r²SCAN+SOC gives BaAg2TiO4 (space group I222) a VB spin splitting of 4 meV, an α (VB spin splitting) of 0.09 eV Å and a conduction-electron spin splitting of 0.00 meV. DFT-r2SCAN predicts that Fe3Ti (space group Fm-3m) has a plasma frequency ωp of 4.72 eV, a √⟨v_F²⟩ of 3.87 ×10⁵ m/s, a bulk resistivity × electron mean free path of 10.3 ×10⁻¹⁶ Ω m² and a spin polarization of the current of -11 %. DFT-r2SCAN gives CaMgPd4Sn2 (space group R-3m) a width of the hyperbolic region of 0.00 eV and a mean interband ε″ (800–2500 nm) of 11. DFT-r2SCAN gives PuBa2Cs3O6 (space group C2/m) a net spin moment of 0.00 Bohr magnetons per atom. DFT-r2SCAN predicts that LaMnFeC2 (space group I-4m2) has a width of the hyperbolic region of 0.00 eV and a mean interband ε″ (800–2500 nm) of 29. r²SCAN+U predicts that NpTlNaCl5 (space group C2/c) has an energy above hull (E_hull) of 81 meV/atom and a crystal density of 4.03 g/cc. DFT-r2SCAN predicts that GaFeMnNb (space group F-43m) has a shortest Mn–Ga bond length of 2.65 Å, a shortest Nb–Fe bond length of 2.65 Å and a shortest Nb–Mn bond length of 2.65 Å. DFT-r2SCAN gives LiTa3O8 (space group C2/c) a stiffness coefficient c11 of 202 GPa, a stiffness coefficient c12 of 81.8 GPa, a stiffness coefficient c13 of 83.2 GPa, a stiffness coefficient c22 of 195 GPa, a stiffness coefficient c23 of 65.6 GPa and a stiffness coefficient c33 of 229 GPa.